Simulation summary

In4PAs2Sb (R3m), neutral P vacancy, 32-atom cell, from the pure elements by PET-MAD-S 1.6 (machine-learned potential) → formation energy 2.69 eV
CSn (#186), neutral Sn vacancy (site 2 of 2), supercell of 32 atoms by DFT-PBEsol → calculated gap between filled and empty levels 0.000 eV
zinc blende CdS(1 1 0) surface (#216), d_slab = 6.2 Å by DFT-HSE06 → calculated smallest direct gap 2.819 eV [lab value: bulk CdS (cubic, F-43m): band gap 2.41 eV]
HfTiO4 (I41/amd) by DFT (LDA) → mean electronic relative permittivity 5.045
InNa4O6V (#8) by DFT-PBEsol → formation energy -1.92 eV/atom
OSn (#31), freestanding sheet, 3 layers thick by optB88-vdW → ionization potential 5.10 eV [lab value: OSn (P4/nmm): ionisation energy 4.65 eV (film, p-type, measured in air, photoelectron spectroscopy in air)]
Hf5NbC6 (C2/m) by BLYP → density of states within about 0.4 eV of the Fermi level 0.188 states/eV per atom
AlIn3N4 (#6) by DFT-PBEsol → density 6.322 g/cm³, mean distance to the nearest neighbour 2.019 Å, lattice constant a 5.541 Å, lattice constant b 3.408 Å, lattice constant c 5.945 Å, β of the conventional cell 90.24 °
MgZn2Al2Si3N8 (Pm) by SevenNet-l3i5 (machine-learned potential) → shear modulus (Hill average) 97.84 GPa, Young's modulus (Hill average) 248.5 GPa, highest zone-centre vibration of the computed cell 960.1 cm⁻¹, energy of mixing from Zn3Al2Si3N8 and Mg3Al2Si3N8 in the Pm structure 1.870 meV/atom
AlBiS3 (#156), freestanding sheet, 2 layers thick by PBE+D3(BJ) (remark: doubtful) → ionization potential 4.03 eV
FeI2 (P-3m1), sheet, 1 layer by r2SCAN+rVV10 (remark: not the ground state) → calculated band gap 0.00 eV
Sn3SiO8 (Cmmm), neutral O vacancy (next to 3 Sn), 24-atom cell, from the pure elements by DFT-PBE (remark: doubtful) → formation energy 3.74 eV
MoS7SeW3 (#156), neutral Mo vacancy, 48-site supercell, all Δμ = 0 relative to the elemental phases by MACE-MPA-0 (machine-learned potential) (remark: doubtful: it includes the strain energy of another functional's geometry) → formation energy 5.23 eV
ZrTiS2Se2 (P3m1), As substituting for S (next to 3 Ti), 1 in 8 by optB88-vdW (remark: doubtful: it includes the strain energy of another functional's geometry) → substitution energy 2.22 eV
ThCr2Si2-type BaCo2As2 (I4/mmm), (101) surface, 7.6 Å film by DFT-PBE → mean distance to the nearest neighbour 2.480 Å, distance between the film's outermost nuclei 6.298 Å, shortest distance between two atoms 2.237 Å
In2GaP3 (Cmc21) by DFT (LDA) → volume 23.0 Å³/atom